DFT results

compound & space group & system & functional & electron affinity [eV] \\
\hline
trigonal CsCdTlCl$_6$(11$\bar{2}$0) slab & #149 & 10.2-Å-thick slab & GGA-PBEsol & 5.2 \\